Computed values

Compound, Space group, System, Theory, Mean electron effective mass [m_e]
LiCN₄H₂O, "P1̄, no. 2", "free-standing 2D crystal, 2 layers", r2SCAN+D4, 4.86
InSbS, C2/m, "sheet, 4 layers", rVV10, 0.18
Si₃CO₈, "C2, no. 5", -, DFT (PBEsol), 0.60
BaAl₂S₄ (barium thioaluminate), "I422, no. 97", -, DFT-LDA, 0.52